Task: estimate the r2SCAN result for oxygen-vacancy–nitrogen complex near the amorphous SiO2/amorphous InGaZnO4 interface (model no. 2) (in the amorphous InGaZnO4, 2.3 Å away from interface 1) (remark: one site in one model; one charge is only metastable; the glass itself may hold the carrier; a nearby site is lower; a lower state of another sort isn't counted; includes a wider rearrangement of the stack; an unsure charge correction; the same calculation in HSE06 missed its lab check).
Answer: (+4/+3) charge transition level above the VBM of amorphous InGaZnO4 1.55 eV

Q: What does HSE06 give for V_O + 2 H near the a-HfO2/a-InGaZnO4 interface (in the amorphous InGaZnO4, 2.0 Å away from interface 2) (remark: one site in one model; one charge is only metastable; the glass itself may hold the carrier; the passivant doesn't stay bonded at the defect; this method missed its lab check)?
A: The (+4/+3) charge transition level above the VBM of amorphous InGaZnO4 is 3.18 eV and the (+4/+2) charge transition level above the VBM of amorphous InGaZnO4 is 2.71 eV.

Task: estimate the TASK result for interstitial oxygen near the interface between amorphous Al2O3 and the underlying amorphous InGaZnO4 (within amorphous InGaZnO4, 4.4 Å off interface 1, attached to 2 O in charge state q = +2, to 2 Ga and 1 Zn in charge state q = -2) (remark: one site in one model; one charge is only metastable; the glass itself may hold the carrier; includes a wider rearrangement of the stack; the defect moves or rebonds away from this site; its depth differs with its charge; the same calculation in HSE06 missed its lab check).
Answer: (+2/0) charge transition level above the VBM of amorphous InGaZnO4 -0.20 eV